Simulation summary

A Ga atom (bonded to 4 O; 3.39 Å from the defect) at an O vacancy holding two H (charge 0; as two H on metals; the missing O was bonded to 3 Ga; nearest metals Ga at 1.6 Å, Ga at 1.8 Å, Ga at 2.7 Å, Ga at 2.8 Å and Ga at 3.4 Å) in amorphous Ga2O3 was studied in HSE06 on r²SCAN geometries (remark: such values missed their lab check; a learned potential made the glass), where its ⁷¹Ga C_Q equals 36.3 MHz.

A Ga atom (bonded to 4 O at 1.83 to 1.87 Å) in low-density a-InGaZnO4 (ρ = 5.53 g/cm³) (defect-free, melt-quenched sample 1) was studied in r²SCAN with semicore states (remark: such values missed their lab check; a learned potential made the glass), where its ⁷¹Ga C_Q equals -14.0 MHz.

A Ga atom (bonded to 5 O; to 4 O without the defect; 3.80 Å from the defect) at an O vacancy holding one H (charge +1; as H on metal; the missing O was bonded to 2 In and 1 Ga; nearest metals In at 1.8 Å, In at 2.0 Å, Ga at 2.8 Å, In at 3.6 Å and Ga at 3.7 Å) in amorphous In-Ga oxide (In:Ga = 1:1) was studied in LAK on r²SCAN geometries (remark: such values missed their lab check; a learned potential made the glass; includes a lasting rearrangement of the glass), where its ⁷¹Ga C_Q equals 18.1 MHz.

A Ga atom (bonded to 4 O at 1.82 to 1.88 Å) in amorphous phase of In-Ga-Zn-O with 1:3:6 cation stoichiometry (defect-free, melt-quenched sample 1) was studied in LAK on r²SCAN geometries (remark: such values missed their lab check; a learned potential made the glass), where its ⁷¹Ga C_Q equals -11.0 MHz.

A Ga atom (bonded to 4 O; 3.75 Å from the defect) at an O vacancy holding one H (charge -1; as H on metal; the missing O was bonded to 3 Ga; nearest metals Ga at 1.3 Å, Ga at 2.0 Å, Ga at 2.4 Å, Ga at 3.0 Å and Ga at 3.5 Å) in non-crystalline Ga-Zn oxide of metal composition Ga:Zn = 5:1 was studied in LAK on r²SCAN geometries (remark: such values missed their lab check; a learned potential made the glass; metals trap two of the electrons, and in HSE06 such forms are almost never as stable as charge +1), where its ⁷¹Ga C_Q equals -8.5 MHz.

A Ga atom (bonded to 5 O at 1.82 to 2.02 Å) in amorphous phase of In-Ga-Zn-O with 2:2:1 cation stoichiometry (defect-free, melt-quenched sample 5) was studied in HSE06 on r²SCAN geometries (remark: such values missed their lab check; a learned potential made the glass), where its ⁷¹Ga C_Q equals -9.5 MHz.

Within HSE06 on r²SCAN geometries, a Ga atom (neighbours O at 1.87, 1.88 and 1.92 Å; H at 1.59 Å; nearest metal Zn at 2.85 Å; 1.59 Å from the defect) at an O vacancy holding two H (charge +2; as one H on metal and a hydroxyl; the missing O was bonded to 1 Ga and 3 Zn; nearest metals Ga at 1.7 Å, Zn at 2.1 Å, Zn at 2.2 Å, Zn at 2.7 Å and Ga at 3.0 Å) in amorphous phase of In-Ga-Zn-O with 1:3:2 cation stoichiometry (remark: such values missed their lab check; a learned potential made the glass; includes a lasting rearrangement of the glass) is found to have a ⁷¹Ga C_Q of -10.5 MHz and an EFG asymmetry parameter η of 0.65.

Within LAK on r²SCAN geometries, a Ga atom (neighbours O at 1.82, 1.90 and 1.91 Å; H at 1.58 Å; nearest metal Ga at 3.23 Å; 1.58 Å from the defect) at an O vacancy holding two H (charge 0; as two H on metals; the missing O was bonded to 3 Ga; nearest metals Ga at 1.9 Å, Ga at 2.0 Å, Ga at 2.4 Å, Ga at 3.3 Å and Ga at 3.4 Å) in non-crystalline Ga-Zn oxide of metal composition Ga:Zn = 2:1 (remark: such values missed their lab check; a learned potential made the glass) is found to have a ⁷¹Ga C_Q of -14.6 MHz and an EFG asymmetry parameter η of 0.33.

A Ga atom (with a share of the trapped electrons; neighbours O at 1.89, 2.01 and 2.05 Å; nearest metal Zn at 2.41 Å; 2.92 Å from the defect) at interstitial H (charge -1; as a hydroxyl; nearest metals Ga at 2.4 Å, Zn at 2.4 Å, Ga at 2.7 Å, Ga at 2.8 Å and Ga at 2.8 Å) in non-crystalline Ga-Zn oxide of metal composition Ga:Zn = 1:1 was studied in LAK on r²SCAN geometries (remark: such values missed their lab check; a learned potential made the glass; metals trap two of the electrons, and in HSE06 such forms are almost never as stable as charge +1; includes a lasting rearrangement of the glass), where its ⁷¹Ga C_Q equals -40.3 MHz and its EFG asymmetry parameter η equals 0.36.

A Ga atom (bonded to 4 O; 3.77 Å from the defect) at an O vacancy (charge +2; the missing O was bonded to 3 Ga; nearest metals Ga at 2.0 Å, Ga at 2.1 Å, Ga at 2.5 Å, In at 3.0 Å and Ga at 3.3 Å) in non-crystalline In-Ga oxide of metal composition In:Ga = 1:5 was studied in LAK on r²SCAN geometries (remark: such values missed their lab check; a learned potential made the glass), where its ⁷¹Ga C_Q equals -21.4 MHz.

A Ga atom (bonded to 5 O; 3.82 Å from the defect) at interstitial H (charge -1; as H on metal; nearest metals Zn at 1.6 Å, In at 2.2 Å, Ga at 2.2 Å, Ga at 3.3 Å and Zn at 3.6 Å) in amorphous phase of In-Ga-Zn-O with 1:2:1 cation stoichiometry was studied in HSE06 on r²SCAN geometries (remark: such values missed their lab check; a learned potential made the glass; usually not the lowest form at this charge; includes a lasting rearrangement of the glass; the sign means little, as η is near 1), where its ⁷¹Ga C_Q equals -21.9 MHz.

Within HSE06 on r²SCAN geometries, a Ga atom (bonded to 4 O; 2.52 Å from the defect) at interstitial H (charge +1; as a hydroxyl; nearest metals Zn at 2.3 Å, Zn at 2.5 Å, Ga at 2.5 Å, In at 2.9 Å and Ga at 3.0 Å) in amorphous phase of In-Ga-Zn-O with 1:1:2 cation stoichiometry (remark: such values missed their lab check; a learned potential made the glass) is found to have a ⁷¹Ga C_Q of -19.2 MHz.